compound, space group, case, method, remark, CBM depth below vacuum [eV], experiment
In₃Al₂GaP₃As₃ (010), "Cm, #8", 6.1 Å thick layer, PBE0@PBE, -, 4.2, -
In₅P₂AsSb₂ (010), "Cm, #8", 8.7 Å thick layer, HSE03, -, 3.8, -
In₂GaAs₂Sb (010), "Imm2, #44", 6.5 Å thick layer, SCAN, -, 4.2, -
CrSiTe3, -, "neutral Si-on-Cr antisite in a sheet, 30-atom cell", HSE06, "doubtful: the step to a band edge, which was taken from another method's bands, may not hold here", 4.6, -
Sc2Sb2SeTe5, Cm, "sheet, 1 layer", PBE+D3(BJ), doubtful, 4.7, -
WMoO₄Br₄, "Pm, #6", "2D sheet, 2-layer-thick film", HSE06@PBE, -, 5.4, -
GeSi₃ (100), "Pmn2₁, #31", "hydrogen-terminated film, 5.9 Å thick", HSE06@PBE, -, 2.7, -
AuPS₄ (100), "I-4, #82", 9.8 Å thick layer, HSEsol, -, 5.2, -
TeI, -, 2D sheet, HSE03, -, 4.5, -
GaP (110), -, 9.6 Å thick layer, HSE06@PBE, -, 4.2, "electron affinity = 3.45 eV (single crystal, (110) face, cleaved surface, approximate preliminary value, photoemission)"
cubic RuTe₂ (001), -, 6.4 Å thick layer, PBEsol, -, 4.5, -
Ge₃SSeTe (11-20), "P3m1, #156", 7.9 Å thick layer, AM05, -, 4.0, -
BiSbSeTe₂, "Pm, #6", "2D sheet, layer number N = 1", PBE+D3(BJ), doubtful, 4.7, -
TiAsI, "P3m1, #156", "2D sheet, 2-layer-thick film", LDA, doubtful, 5.4, -
2H-SiGe (11-20), -, "hydrogen-terminated film, 9.9 Å thick", r2SCAN, -, 3.1, -
SnGeSi4, Cm, "(010) surface, 8.0 Å film, hydrogen-capped", HSE06, -, 3.2, -